Al(CH3)2Cl adsorbed on Al/Cu-terminated θ-CuAl2(101) by rev-vdW-DF2 (remark: this method missed its lab check on binding energies) → harmonic ΔG_ads at 200 °C, 10 Pa 0.04 eV, harmonic ΔG_ads at 300 °C, 10 Pa 0.29 eV, harmonic ΔG_ads at 400 °C, 10 Pa 0.55 eV
cyclo[C(CH2CH3)CH2CH2CH2CH](ads) on CoSi2(110), Co/Si-terminated by r²SCAN+rVV10//rev-vdW-DF2 (remark: the same calculation in rev-vdW-DF2 missed its lab check on binding energies) → harmonic ΔG_ads at 200 °C, 10 Pa 0.06 eV, harmonic ΔG_ads at 300 °C, 10 Pa 0.36 eV, harmonic ΔG_ads at 400 °C, 10 Pa 0.64 eV
CH4 on Al-terminated NiAl(100) by rev-vdW-DF2 (remark: this method missed its lab check on binding energies) → harmonic ΔG_ads at 200 °C, 10 Pa 0.68 eV, harmonic ΔG_ads at 300 °C, 10 Pa 0.83 eV, harmonic ΔG_ads at 400 °C, 10 Pa 0.97 eV
CH3NH2 on Al-terminated Ni2Al3(10-11) by rev-vdW-DF2 (remark: this method missed its lab check on binding energies) → harmonic ΔG_ads at 200 °C, 10 Pa -0.06 eV, harmonic ΔG_ads at 300 °C, 10 Pa 0.18 eV, harmonic ΔG_ads at 400 °C, 10 Pa 0.42 eV
AlH2I adsorbed on Al/Cu-terminated η2-CuAl(001) (axes b < c < a) by optB88-vdW//rev-vdW-DF2 (remark: the same calculation in rev-vdW-DF2 missed its lab check on binding energies) → harmonic ΔG_ads at 200 °C, 10 Pa -0.88 eV, harmonic ΔG_ads at 300 °C, 10 Pa -0.62 eV, harmonic ΔG_ads at 400 °C, 10 Pa -0.35 eV